Ti6InBi (space group Pm-3), (211) surface by r2SCAN meta-GGA → r2SCAN energy change on adsorption of CO$_2$ without dissociation -3.97 eV
Al1 Zn4 (space group R$\bar{3}$m, no. 166), (0001) facet by r2SCAN meta-GGA → r2SCAN energy change on adsorption of CO$_2$ without dissociation -0.07 eV
As4 Rh6 Sr1 (space group P$\bar{6}$m2, no. 187), (20$\bar{2}$1) facet by r2SCAN meta-GGA → r2SCAN energy change on adsorption of CO$_2$ without dissociation -1.29 eV
N1 Ta1 Ti1 (space group P4/nmm, no. 129), (001) facet by r2SCAN meta-GGA → r2SCAN energy change on adsorption of CO$_2$ without dissociation -0.45 eV
Ce1 Cu2 Si1 (space group Cmcm, no. 63), (131) facet by r2SCAN meta-GGA → r2SCAN energy change on adsorption of CO$_2$ without dissociation -2.02 eV
Fe6 Sc1 Sn6 (space group P6/mmm, no. 191), (10$\bar{1}$0) facet by r2SCAN meta-GGA → r2SCAN energy change on adsorption of CO$_2$ without dissociation -1.79 eV
Cu2 Sn1 Zr1 (space group P6$_3$/mmc, no. 194), (11$\bar{2}$0) facet by r2SCAN meta-GGA → r2SCAN energy change on adsorption of CO$_2$ without dissociation -1.85 eV
Cu1 In4 Li1 (space group I4/mcm, no. 140), (001) facet by r2SCAN meta-GGA → r2SCAN energy change on adsorption of CO$_2$ without dissociation -0.27 eV